| crystal | system | theory | remark | adsorption energy E$_{ads}$ (negative = exothermic) [eV] |
|---|---|---|---|---|
| InMe3 adsorbed on Si(100)-(2×1), with one H on each dimer atom | coverage 0.85 per nm², intact | RPBE-D3//r2SCAN+rVV10 | not checked against measurements; at best metastable, as a reacted form is lower in r2SCAN+rVV10 | -0.41 |
| butanal adsorbed on α-cristobalite SiO2(101) with 4.9 single silanols per nm² | coverage 0.61 per nm², intact | HSE06-D3//r2SCAN+rVV10 | the same calculation in r2SCAN+rVV10 missed its lab check; at best metastable, as a reacted form is lower in r2SCAN+rVV10 | -0.89 |